First-principles data

[r2SCAN+rVV10] Si(111), with one H on each top Si atom, etch step (*Si)SiBr3 + HCl(g) → *SiH + SiBr3Cl(g) (HCl breaking the last Si-Si back bond), 1.15 nm² cell: interatomic distance between the newly bonded Si and H atoms in the product = 1.50 Å